Compound; System; Functional; Remark; Result
amorphous gallium-zinc oxide (5:1 Ga:Zn); "Ga atom (bonded to 4 O; 3.53 Å from the defect) at interstitial H (charge +1; as a hydroxyl; nearest metals Ga at 2.4 Å, Zn at 2.4 Å, Ga at 2.6 Å, Ga at 3.1 Å and Ga at 3.2 Å)"; LAK on r²SCAN geometries; "such values missed their lab check; a learned potential made the glass"; quadrupole coupling C_Q of ⁷¹Ga 16.2 MHz
amorphous indium-gallium oxide (2:1 In:Ga); "Ga atom (bonded to 5 O; 3.67 Å from the defect) at an O vacancy holding one H (charge +1; as H on metal; the missing O was bonded to 3 In and 1 Ga; nearest metals In at 2.1 Å, Ga at 2.1 Å, In at 2.4 Å, In at 2.6 Å and In at 3.3 Å)"; DFT-r2SCAN; "such values missed their lab check; a learned potential made the glass"; "quadrupole coupling C_Q of ⁷¹Ga -13.8 MHz; field-gradient asymmetry η 0.56"
a-InGaZnO4; "Ga atom (bonded to 4 O; 3.49 Å from the defect) at interstitial H (charge +1; as a hydroxyl; nearest metals Ga at 2.4 Å, Ga at 2.6 Å, In at 2.7 Å, In at 2.8 Å and In at 2.8 Å)"; HSE06 on r²SCAN geometries; "such values missed their lab check; a learned potential made the glass"; quadrupole coupling C_Q of ⁷¹Ga 19.1 MHz
amorphous gallium-zinc oxide (2:1 Ga:Zn); "Ga atom (bonded to 5 O; 3.89 Å from the defect) at an O vacancy holding one H (charge -1; as H on metal; the missing O was bonded to 3 Ga; nearest metals Ga at 1.9 Å, Ga at 1.9 Å, Ga at 2.3 Å, Zn at 3.2 Å and Ga at 3.3 Å)"; DFT-r2SCAN; "such values missed their lab check; a learned potential made the glass; metals trap two of the electrons, and in HSE06 such forms are almost never as stable as charge +1"; "quadrupole coupling C_Q of ⁷¹Ga -17.4 MHz; field-gradient asymmetry η 0.60"
amorphous In-Ga-Zn-O (In:Ga:Zn = 3:1:2); "Ga atom (bonded to 5 O; 3.51 Å from the defect) at an O vacancy (charge +2; the missing O was bonded to 1 In, 1 Ga and 2 Zn; nearest metals Zn at 2.6 Å, Zn at 2.9 Å, Ga at 3.1 Å, In at 3.1 Å and In at 3.4 Å)"; DFT-r2SCAN; "such values missed their lab check; a learned potential made the glass; includes a lasting rearrangement of the glass"; "quadrupole coupling C_Q of ⁷¹Ga -23.6 MHz; field-gradient asymmetry η 0.39"
amorphous indium-gallium oxide (1:1 In:Ga); "Ga atom (neighbours O at 1.90, 1.96, 1.99 and 2.17 Å; H at 1.67 Å; nearest metal Ga at 3.05 Å; 1.67 Å from the defect) at an O vacancy holding one H (charge +1; as H on metal; the missing O was bonded to 1 In and 2 Ga; nearest metals Ga at 1.8 Å, Ga at 2.2 Å, In at 2.5 Å, Ga at 2.8 Å and In at 3.6 Å)"; DFT-r2SCAN; "such values missed their lab check; a learned potential made the glass"; "quadrupole coupling C_Q of ⁷¹Ga 16.7 MHz; field-gradient asymmetry η 0.83"
amorphous In-Ga-Zn oxide (In:Ga:Zn = 4:1:1); Ga atom (bonded to 4 O at 1.81 to 1.90 Å), defect-free, quenched sample 3; LAK on r²SCAN geometries; "such values missed their lab check; a learned potential made the glass"; quadrupole coupling C_Q of ⁷¹Ga -16.0 MHz
amorphous In-Ga-Zn-O (In:Ga:Zn = 1:2:1); "Ga atom (bonded to 4 O; 2.20 Å from the defect) at an O vacancy holding one H (charge +1; as H on metal; the missing O was bonded to 3 In and 1 Ga; nearest metals In at 1.9 Å, In at 2.5 Å, In at 2.6 Å, Ga at 2.7 Å and Zn at 3.0 Å)"; DFT-r2SCAN; "such values missed their lab check; a learned potential made the glass; includes a lasting rearrangement of the glass"; "quadrupole coupling C_Q of ⁷¹Ga -21.1 MHz; field-gradient asymmetry η 0.40"
amorphous In-Ga-Zn-O (In:Ga:Zn = 2:3:1); "Ga atom (with a share of the trapped electrons; neighbours O at 1.94, 2.01 and 2.05 Å; nearest metal In at 2.68 Å; 1.8 Å from the defect) at an O vacancy holding one H (charge -1; as H on metal; the missing O was bonded to 1 In and 2 Ga; nearest metals Ga at 1.8 Å, Ga at 1.8 Å, In at 2.1 Å, Ga at 3.6 Å and Ga at 3.6 Å)"; LAK on r²SCAN geometries; "such values missed their lab check; a learned potential made the glass; it may ionize in a larger cell; metals trap two of the electrons, and in HSE06 such forms are almost never as stable as charge +1"; "quadrupole coupling C_Q of ⁷¹Ga -30.0 MHz; field-gradient asymmetry η 0.46"
amorphous indium-gallium oxide (1:5 In:Ga); Ga atom (bonded to 5 O at 1.89 to 2.10 Å), quenched sample no. 1, free of defects; r²SCAN with semicore states; "such values missed their lab check; a learned potential made the glass"; quadrupole coupling C_Q of ⁷¹Ga 12.3 MHz
amorphous In-Ga-Zn-O (In:Ga:Zn = 4:2:3); "Ga atom (bonded to 5 O; 3.25 Å from the defect) at an O vacancy holding one H (charge +1; as H on metal; the missing O was bonded to 2 In and 1 Ga; nearest metals Ga at 1.7 Å, In at 2.2 Å, In at 2.3 Å, Zn at 2.7 Å and Zn at 3.5 Å)"; LAK on r²SCAN geometries; "such values missed their lab check; a learned potential made the glass"; quadrupole coupling C_Q of ⁷¹Ga 10.3 MHz
amorphous In-Ga-Zn-O (In:Ga:Zn = 1:3:2); "Ga atom (bonded to 4 O; 3.81 Å from the defect) at an O vacancy (charge +2; the missing O was bonded to 1 In and 2 Ga; nearest metals Ga at 2.3 Å, In at 2.3 Å, Ga at 2.8 Å, Ga at 3.2 Å and Ga at 3.2 Å)"; LAK on r²SCAN geometries; "such values missed their lab check; a learned potential made the glass; the sign means little, as η is near 1"; quadrupole coupling C_Q of ⁷¹Ga 18.3 MHz
amorphous In-Ga-Zn oxide (In:Ga:Zn = 1:1:2); "Ga atom (neighbours O at 1.80, 1.84 and 1.86 Å; H at 1.60 Å; nearest metal In at 2.83 Å; 1.6 Å from the defect) at an O vacancy holding one H (charge +1; as H on metal; the missing O was bonded to 2 Ga and 1 Zn; nearest metals Ga at 1.7 Å, Ga at 1.9 Å, Zn at 2.0 Å, In at 3.2 Å and Zn at 3.4 Å)"; LAK on r²SCAN geometries; "such values missed their lab check; a learned potential made the glass"; "quadrupole coupling C_Q of ⁷¹Ga 13.8 MHz; field-gradient asymmetry η 0.35"
amorphous indium-gallium oxide (3:1 In:Ga); "Ga atom (neighbours O at 1.81, 1.85, 1.86 and 1.86 Å; nearest metal Ga at 3.15 Å; 3.82 Å from the defect) at an O vacancy (charge +2; the missing O was bonded to 3 In and 1 Ga; nearest metals In at 2.4 Å, In at 2.4 Å, In at 2.7 Å, Ga at 3.0 Å and Ga at 3.5 Å)"; HSE06 on r²SCAN geometries; "such values missed their lab check; a learned potential made the glass; includes a lasting rearrangement of the glass"; "quadrupole coupling C_Q of ⁷¹Ga -10.8 MHz; field-gradient asymmetry η 0.72"
amorphous indium-gallium oxide (1:2 In:Ga); "Ga atom (bonded to 4 O; to 5 O without the defect; 1.85 Å from the defect) at an O vacancy (charge 0; the missing O was bonded to 1 In and 2 Ga; nearest metals Ga at 1.6 Å, Ga at 1.8 Å, In at 2.2 Å, Ga at 3.2 Å and Ga at 3.5 Å)"; HSE06 on r²SCAN geometries; "such values missed their lab check; a learned potential made the glass"; quadrupole coupling C_Q of ⁷¹Ga 26.4 MHz
amorphous In-Ga-Zn-O (In:Ga:Zn = 2:2:1); "Ga atom (bonded to 4 O; 3.58 Å from the defect) at interstitial H (charge +1; as a hydroxyl; nearest metals Ga at 2.4 Å, In at 2.5 Å, Ga at 2.5 Å, Zn at 2.6 Å and Ga at 2.9 Å)"; DFT-r2SCAN; "such values missed their lab check; a learned potential made the glass"; "quadrupole coupling C_Q of ⁷¹Ga 17.2 MHz; field-gradient asymmetry η 0.71"
amorphous gallium-zinc oxide (1:1 Ga:Zn); "Ga atom (bonded to 3 O; to 4 O without the defect; 2.52 Å from the defect) at an O vacancy (charge +2; the missing O was bonded to 2 Ga and 2 Zn; nearest metals Ga at 2.5 Å, Zn at 2.6 Å, Zn at 3.0 Å, Ga at 3.1 Å and Zn at 3.1 Å)"; LAK on r²SCAN geometries; "such values missed their lab check; a learned potential made the glass"; quadrupole coupling C_Q of ⁷¹Ga 61.3 MHz
a-Ga2O3; "Ga atom (with a share of the trapped electrons; neighbours O at 1.88, 1.97 and 1.99 Å; nearest metal Ga at 2.67 Å; 1.55 Å from the defect) at an O vacancy (charge 0; the missing O was bonded to 3 Ga; nearest metals Ga at 1.5 Å, Ga at 1.6 Å, Ga at 2.2 Å, Ga at 3.4 Å and Ga at 3.5 Å)"; HSE06 on r²SCAN geometries; "such values missed their lab check; a learned potential made the glass"; "quadrupole coupling C_Q of ⁷¹Ga -27.6 MHz; field-gradient asymmetry η 0.36"
amorphous In-Ga-Zn-O (In:Ga:Zn = 5:1:6); Ga atom (bonded to 4 O at 1.82 to 1.86 Å), quenched sample no. 3, free of defects; LAK on r²SCAN geometries; "such values missed their lab check; a learned potential made the glass"; quadrupole coupling C_Q of ⁷¹Ga 11.8 MHz
amorphous In-Ga-Zn-O (In:Ga:Zn = 2:1:1); "Ga atom (bonded to 4 O; 3.50 Å from the defect) at an O vacancy holding one H (charge -1; as H on metal; the missing O was bonded to 1 In, 1 Ga and 2 Zn; nearest metals In at 1.8 Å, Zn at 2.0 Å, Zn at 2.3 Å, Ga at 2.7 Å and Ga at 3.5 Å)"; DFT-r2SCAN; "such values missed their lab check; a learned potential made the glass; it may ionize in a larger cell; metals trap two of the electrons, and in HSE06 such forms are almost never as stable as charge +1"; "quadrupole coupling C_Q of ⁷¹Ga 23.6 MHz; field-gradient asymmetry η 0.69"
amorphous In-Ga-Zn oxide (In:Ga:Zn = 1:4:1); "Ga atom (bonded to 6 O; 2.51 Å from the defect) at interstitial H (charge +1; as a hydroxyl; nearest metals Ga at 2.4 Å, Ga at 2.5 Å, Ga at 2.6 Å, Ga at 2.6 Å and In at 2.7 Å)"; LAK on r²SCAN geometries; "such values missed their lab check; a learned potential made the glass"; quadrupole coupling C_Q of ⁷¹Ga -12.2 MHz